[harmonic transition-state theory on optB88-vdW//rev-vdW-DF2] the reaction Rh(CH2CHCH2)(CO)2* → Rh(CO)2* + CH2CHCH2* on Si-terminated MnP-type RhSi(011) (axes b < a < c) precovered with 7.6 CH3 per nm², 1.58 nm² cell (remark: the same calculation in rev-vdW-DF2 missed its lab check on clean surfaces' barriers; the saddle has no imaginary mode on a rigid slab; the layer rearranges into a higher form than its reference, and a lower one may exist; the search may have missed a lower arrangement of the layer; may be too fast, as any rise to the separated fragments isn't counted): log10 of the reactive sticking coefficient at 300 °C, neglecting site blocking by the layer = -5.3
[r2SCAN+rVV10] fluorinated m-ZrO2(-111) with 18.0 F/nm², top Zr atom (originally bonded to 6 F; already out on the surface, 6.4 Å from its lattice site) carrying 3 C2H5 (the surface has 3 F fewer), rebuilt surface, 1.33 nm² simulation cell (remark: the surface has many rebuilt forms, and lower ones may exist; the surface is metastable, as it has a lower form): Zr Bader charge = 2.33 e, overall QTAIM (Bader) charge of the ligands = -1.47 e, outward atomic displacement of Zr = 0.04 Å, shortest Zr–surface bond length = 2.23 Å, Nb(Zr–surface), remaining = 3
[r2SCAN] ZrSi2 (Cmcm), Sn migration by the vacancy mechanism, on Si's site, paired with a vacancy of Si, axes c < a < b (remark: not checked against measurements; activation energies built on it missed their lab check): migration barrier within the (010) plane = 1.08 eV, upper bound on the 3D migration barrier = 2.48 eV, highest saddle-point energy for solute jumps, relative to the most stable solute–vacancy pair = 0.64 eV
[rev-vdW-DF2] a-InGaZnO4 terminated by OH at an areal density of 6.9 nm⁻², band of the antisymmetric Si-O stretch of O bonded to Ga and Si (one mode per cell) at the reacting site after the step O-H* + O-Si(SiCl3)Cl2* → (O)2Si(SiCl3)Cl* + HCl (earlier: Si2Cl6 binds at O-H and loses Cl as HCl; SiCl3 = trichlorosilyl), supercell cross-section 1.2 nm² (remark: not checked against measurements; one small patch, and a learned potential made the glass; the product may have lower forms): infrared band strength per cell for out-of-plane polarisation = 4.9 km/mol
[PBEsol] hydroxylated monoclinic ZrO2(001), with 7.5 bridging OH per nm², band of the O-H stretch of hydrogen-bonded OH bonded to two Zr (3 modes per cell) at the reacting site before the step O-H* + MoO2Cl2 → O-MoO2Cl* + HCl, 1.1 nm² cell: ⟨d⟩ of the stretching bonds = 0.994 Å
[r2SCAN] amorphous oxide of In and Zn in the atomic ratio 5:1, In atom (bonded to 6 O; 3.24 Å from the defect) at an O vacancy holding one H (charge +1; as H on metal; the missing O was bonded to 1 In and 2 Zn; nearest metals Zn at 1.8 Å, Zn at 1.9 Å, In at 2.0 Å, In at 3.2 Å and In at 3.7 Å) (remark: such values missed their lab check, which had only other elements; a learned potential made the glass): QCC C_Q for In-115 = -217 MHz, asymmetry parameter η of the electric field gradient tensor = 0.74
[HSEsol] BN (F-43m), Mg dopant on a B site, minimum-energy configuration at every charge state (remark: not checked against measurements): lowest principal elastic dipole moment at charge +1 and EF = Ev (positive sign: defect expands the lattice) = 23.1 eV, middle eigenvalue of the elastic dipole tensor, charge state +1, EF at the valence band maximum (positive for lattice expansion) = 24.0 eV, most positive principal value of the elastic dipole tensor for charge state +1, Fermi level pinned at the VBM (positive for an expansive defect) = 28.4 eV
[HSE06 on r2SCAN geometries] amorphous indium gallium zinc oxide with an atomic ratio of In:Ga:Zn = 1:3:2, O atom (bonded to 3 Ga; 2.80 Å from the defect) at an O vacancy (charge 0; the missing O was bonded to 2 Ga and 1 Zn; nearest metals Ga at 1.7 Å, Ga at 1.7 Å, Zn at 2.8 Å, Ga at 3.2 Å and Ga at 3.3 Å) (remark: such values missed their lab check; a learned potential made the glass): ¹⁷O quadrupole coupling constant (C_Q) = 6.04 MHz
[DD-RSH-CAM + a hydrogenic model with r2SCAN's band mass] Al2SbAs (P-4m2), S on As's site, an ordered alloy (remark: spin-orbit coupling matters here, and is left out; this method missed its lab check): ε(+1/0) − Ev = 1.40 eV, Ec − ε(+1/0) = 0.02 eV
[r2SCAN] MgO(100) with 2 F substituted for each O at 5.7 per nm², from the bare surface, recoil ejection of F from the surface, T = 0 K, cell area A = 1.41 nm², outward recoil ⊥ surface, outermost F bound to 3 substrate Mg atoms: mean d_F-Mg to the surface prior to the kick = 2.04 Å, atoms-in-molecules (AIM) charge on the kicked F before the impulse = -0.87 e, average QTAIM charge of the Mg atoms directly bonded to it before the impulse = 1.68 e
[HSE06-D3//r2SCAN+rVV10] HBr adsorbed on bare α-Al2O3(1-102), coverage 0.82 per nm², reacted: split into Br (on Al) and H (on O), 1 Br-H bond opened (remark: not checked against measurements; other products may be lower): adsorption energy with surface reaction, referenced to the gas-phase molecule (exothermic negative) = -2.13 eV
[r2SCAN on HSE06 geometries] AlN, Zn dopant on an Al site paired with a Zn dopant on an Al site, charge 0, spin 1, about Cs symmetry, nucleus: Zn with 4 N at 1.94 to 2.30 Å, part of the defect, 1.98 Å from the atom with the most spin (remark: sensitive to the k-mesh; the isotropic part lacks core polarization): isotropic hyperfine coupling constant of ⁶⁷Zn = -25.5 MHz, ⁶⁷Zn anisotropic hyperfine constant b (A∥ = a + 2b) = 3.98 MHz
[LAK on r2SCAN geometries] F-43m 3C-SiC with S impurities filling 3.12% of the C sites (N_S = 1.5×10²¹ cm⁻³), periodic dopants in the neutral charge state, lattice vectors of the r2SCAN-relaxed undoped host, spin-orbit effects omitted (remark: not checked against measurements): ΔEV on doping (host-core aligned) = -0.109 eV, unfolded weight at the valence band edge Ev = 99 %, S contribution to the valence band maximum = 1.6 %, EC(doped) − EC(undoped) with the host cores aligned = -0.256 eV, CBM spectral weight = 99 %, S contribution to the conduction band minimum = 3.1 %
[ωB97M-V/SMD//B3LYP-D4] Si(OH)3-Si(GeH3)3/OH⁻ etch reaction (SiGe cluster model, Si-Si bond breaking, aqueous), 3 additional explicit H₂O, etchant at 1 mol L⁻¹, associative reaction path (remark: this method missed its lab check): G(reactant complex) − G(separated reactants) at 25 °C = -18.6 kJ mol⁻¹, Gibbs free energy difference ΔG at 25 °C of transition state 1 (Si-O formation accompanied by H transfer) with respect to the sum of the isolated reactants = 35.8 kJ mol⁻¹, G(first intermediate, adduct) − G(separated reactants) at 25 °C = 4.9 kJ mol⁻¹, G_rel of intermediate 2 after bond scission and attachment of a new group to the center (25 °C, reference: separated reactants) = -52.2 kJ mol⁻¹, ΔG(separated reactants → H-transfer TS3) at 25 °C = -27.3 kJ mol⁻¹, ΔGPC relative to isolated reactants (T = 25 °C) = -106.6 kJ mol⁻¹
[r2SCAN on HSE06 geometries] wurtzite GaN (P63mc), Be on Ga's site next to Fe on Ga's site, charge -1, spin 5/2, about C1 symmetry, nucleus: N with 3 Ga at 1.94 to 1.95 Å and 1 Fe at 1.98 Å, 1.98 Å from the atom with the most spin (remark: in a test radical the isotropic part was over 25% off the all-electron value): ¹⁴N isotropic hyperfine coupling constant = 6.39 MHz, ¹⁴N anisotropic hyperfine constant b (A∥ = a + 2b) = 1.01 MHz
[rev-vdW-DF2] NbBr5 adsorbate on Si-terminated NbSi2(10-12) bearing 6.5 Br atoms nm⁻², cell cross-section 1.53 nm^2 (remark: the surface itself rearranges): q_ads (Bader) = -0.12 e, work function shift upon adsorption = 0.06 eV, highest adsorbate normal-mode frequency (harmonic approximation) = 311 cm⁻¹